First-principles data

Task: estimate the r2SCAN ΔSCF on r2SCAN+rVV10 geometries result for a C atom (bonded to 3 H and C) of intact adsorbed Pt(MeCp)Me3 on clean Si(100)-p(2×2) with buckled dimers (θ = 0.85 nm⁻²) (remark: not checked against measurements; partly dissociated, with a bond stretched by over 18%; at best metastable, as a reacted form is lower).
Answer: initial-state part of the C 1s shift (relative to C bonded to 3 H and C in gaseous Pt(MeCp)Me3) 0.50 eV

Q: What does r2SCAN ΔSCF on r2SCAN+rVV10 geometries give for a C atom (bonded to H and 2 C) of intact adsorbed hexafluoroacetylacetone (enol) on hydroxylated hexagonal La2O3(0001), with 10.0 OH per nm² (coverage 0.83 per nm²) (remark: not checked against measurements; one of several forms of this termination; the surface is metastable, as it has a lower form; a bond of the surface opens)?
A: The initial-state part of the C 1s shift (relative to C bonded to H and 2 C in gaseous Hhfac) is -2.61 eV.

Q: What does r2SCAN ΔSCF on r2SCAN+rVV10 geometries give for a C atom (in C4H10O2Sb; bonded to 2 H, O and C; C-O 1.44 Å, C-C 1.51 Å) of the adsorbed product of the step O-H* + Sb(OEt)3 → O-Sb(OEt)2* + EtOH on α-cristobalite SiO2(101) with 4.9 single silanols per nm² (coverage 0.61 per nm²) (remark: not checked against measurements; the product may have lower forms)?
A: The initial-state part of the C 1s shift (relative to C bonded to 2 H, O and C in gaseous Sb(OEt)3) is 0.66 eV.

Q: What does r2SCAN ΔSCF on r2SCAN+rVV10 geometries give for a C atom (in C2H5Zn; bonded to 3 H and C) of the adsorbed product of the step O-H* + ZnEt2 → O-ZnEt* + C2H6 on TiN(111), with a full layer of O in the places of the next N, and H on one O in three (coverage 1.08 per nm²) (remark: not checked against measurements; an idealized termination; the product may have lower forms)?
A: The initial-state part of the C 1s shift (relative to C bonded to 3 H and C in gaseous ZnEt2, after adding the adsorbate-free surface's work function) is 0.01 eV.

Task: estimate the r2SCAN ΔSCF on r2SCAN+rVV10 geometries result for a C atom (bonded to 3 H and Pt; one of 2 alike) of intact adsorbed Pt(MeCp)Me3 on clean (001) face of TiSi$_2$ in the C54 structure (θ = 0.64 nm⁻²) (remark: not checked against measurements; the thin slab distorts; the surface is metastable, as it has a lower form; partly dissociated, with a bond stretched by over 18%; at best metastable, as a reacted form is lower).
Answer: initial-state part of the C 1s shift (relative to C bonded to 3 H and Pt in gaseous Pt(MeCp)Me3, after adding the adsorbate-free surface's work function) -0.11 eV

Task: estimate the r2SCAN ΔSCF on r2SCAN+rVV10 geometries result for a C atom (bonded to 3 H and O) of intact adsorbed MeOH on bare β-Si3N4(10-10) (coverage 0.76 per nm²) (remark: not checked against measurements).
Answer: initial-state part of the C 1s shift (relative to C bonded to 3 H and O in gaseous MeOH) 2.81 eV

Task: estimate the r2SCAN ΔSCF on r2SCAN+rVV10 geometries result for a C atom (in C9H17N2Zr; bonded to 3 H and N; one of 4 alike) of the adsorbed product of the step O-H* + ZrCp(NMe2)3 → O-Zr(C5H5)(NMe2)2* + HNMe2 on hydroxylated α-Al2O3(0001), with 15.3 bridging OH per nm² (coverage 0.73 per nm²) (remark: not checked against measurements; the product may have lower forms).
Answer: initial-state part of the C 1s shift (relative to C bonded to 3 H and N in gaseous ZrCp(NMe2)3) -0.64 eV

Task: estimate the r2SCAN ΔSCF on r2SCAN+rVV10 geometries result for a C atom (in C5H5Co; bonded to H, 2 C and Co; one of 5 alike) of the adsorbed product of the step Co(C5H5)(CO)* → Co(C5H5)* + CO* (earlier: CoCp(CO)2 dissociates at its bond to CO) on bare Ru(0001) (coverage 0.99 per nm²) (remark: not checked against measurements; not fully relaxed in its magnetic state; may be in another magnetic state; the product may have lower forms).
Answer: initial-state part of the C 1s shift (relative to C bonded to H, 2 C and Co in gaseous CoCp(CO)2, after adding the adsorbate-free surface's work function) 0.55 eV